Calculations on K4SeS (R-3m) with HSE06 yield a calculated band gap of 3.11 eV.
With HSE06, we obtain for C<sub>19</sub>H<sub>15</sub>NOS<sub>2</sub> (No. 4) a calculated band gap of 4.05 eV.
Calculations on Nb<sub>2</sub>PuBa<sub>3</sub>O<sub>9</sub> (No. 164) with HSE06 yield a calculated band gap of 0.00 eV.
With HSE06, we obtain for CeTlCsBr<sub>6</sub> (No. 163) a calculated band gap of 2.23 eV.
With r2SCAN, we obtain for WNbKO<sub>6</sub> (No. 46) a calculated band gap of 3.68 eV.
Calculations on Cs2Cu2P6O18·8H2O (P-1) with r2SCAN yield a calculated band gap of 1.64 eV.
Calculations on In<sub>5</sub>CuSc<sub>6</sub> (No. 65) with r2SCAN yield a calculated band gap of 0.00 eV.
Calculations on Np<sub>3</sub>RbCs<sub>2</sub>O<sub>12</sub> (No. 166) with HSE06 yield a calculated band gap of 2.76 eV.
Calculations on TaK<sub>3</sub>Po<sub>4</sub> (No. 217) with HSE06 yield a calculated band gap of 1.54 eV.
Calculations on LaScGe2O7 (C2) with HSE06 yield a calculated band gap of 5.77 eV.
Calculations on RbGaH3 (Imm2) with HSE06 yield a calculated band gap of 4.04 eV.
With r2SCAN, we obtain for Au<sub>3</sub>NiLa<sub>2</sub> (No. 25) a calculated band gap of 0.00 eV.